Within DFT (PBEsol), a single sulfur atom on the (0001) face of titanium (remark: the program warned about an electronic state) is found to have a nearest-neighbor Ti distance at the saddle point of the minimum-barrier hop of 2.38 angstrom, an elevation above the unadsorbed surface's outermost atom at the activated state of the easiest hop of 1.80 angstrom and an abs(μ_spin) on the adatom (Hirshfeld, easiest-hop saddle) of 0.01 Bohr magnetons.